tetragonal La9Ru4In5 (I4/mmm), Zn-for-In substitution (Zn_In) (8-fold site), 1/10 substitution | PET-OMat-S (machine-learned potential) | substitution energy 0.5 eV
monoclinic Fe4ZnGa (C2/m) | PBEsol+DMFT | max. long-lived d moment (PM state) 1.889 μ_B | largest instantaneous d-shell moment m_inst 2.368 μ_B
tetragonal Hf5CuZn4 (P4/mmm), (101) surface, slab thickness = 9.5 Å | LDA | electron work function 3.5 eV
trigonal lead borophosphate (PbBPO5) (P3121), neutral O monovacancy (V_O) (next to 1 P), vs. pure elements, 24 atoms/cell | r2SCAN+rVV10 | E_form 4.4 eV
tetragonal V3Fe2 (P4/mmm), (110) surface, slab thickness = 6.1 Å | PBEsol | theoretical bandgap 0.0 eV
monoclinic CaOCl (C2/m), 2D sheet, 2 layers thick | vdW-DF-C09 | electron affinity 4.8 eV
hexagonal Sc2Ni3Si (P63/mmc), (10-10) surface, slab thickness = 12.8 Å | r2SCAN | DOS within ~0.2 eV of E_F 0.696 states/eV per atom
tetragonal LaRuCoB2 (I-4m2), neutral B-on-Ru antisite defect (B_Ru), vs. pure elements, 25 atoms/cell | r2SCAN | E_form 2.7 eV
hexagonal Ag2In (P-6m2) | r2SCAN (remark: doubtful) | DOS within ~0.4 eV of E_F 0.245 states/eV per atom
triclinic ordered Sn0.25Ge0.5Si0.25Se1.75S0.25 (P1) | r2SCAN | bulk elastic modulus 19 GPa
tetragonal Cs2CdGeTe4 (I-42m), (100) surface, slab thickness = 9.0 Å | HSE06 | E_vac − E_VBM 5.7 eV
monoclinic Ni4Au2Si7 (C2/m), (001) surface, slab thickness = 22.4 Å | HSE06 | electron work function 5.0 eV
CuZnAs (P63mc) | PBEsol | cell volume per atom 17 Å3/atom
GaAl3N4 (Cc), As substituting for N (site 4 of 4), 1 in 16 | MS-PBEl (remark: doubtful: it includes the strain energy of another functional's geometry) | substitution energy 4.9 eV
thortveitite-type indium pyrosilicate, Bi-for-In substitution (Bi_In), 1/6 substitution | rVV10 (remark: doubtful: it includes the strain energy of another functional's geometry) | substitution energy 0.7 eV
monoclinic ordered Ba0.5Sr0.5CdSbBr (P2/m) | HSE06 (remark: doubtful: it includes the strain energy of another functional's geometry) | energy of mixing ΔE_mix (reference states: SrCdSbBr and BaCdSbBr, both in space group R-3m) -0.522 meV per atom